Computed values

1. amorphous InGaZnO4 (cooled at 3 K/ps), In atom (bonded to 5 O; 3.21 Å from the defect) at interstitial H (charge +1; as a hydroxyl; nearest metals Zn at 2.6 Å, Ga at 2.6 Å, Zn at 2.7 Å, In at 2.8 Å and In at 3.2 Å): r2SCAN (remark: not checked against measurements; a learned potential made the glass; includes a lasting rearrangement of the glass; without the cell's charged background, about 0.2 eV higher per unit of positive charge; with the core hole its sign may differ) In 1s BE shift (initial state only) vs. mean In BE of the defect-free film 0.28 eV, initial-state chemical shift of the In 1s XPS binding energy from the same atom's defect-free value -0.01 eV